First-principles data

crystal & space group & method & atomic volume [A^3/atom] \\
\hline
Zn$_{4}$Cd$_{3}$Te$_{7}$ & No. 160 & DFT-r2SCAN & 31.4 \\
Sc$_{3}$LaS$_{4}$ & No. 221 & WC & 19.5 \\
Cd4TaNbN6 & C2 & HISS & 14.5 \\
Lu$_{4}$S$_{4}$TeSe & No. 12 & MACE-MPA-0+D3(BJ) (machine-learned potential) & 25.4 \\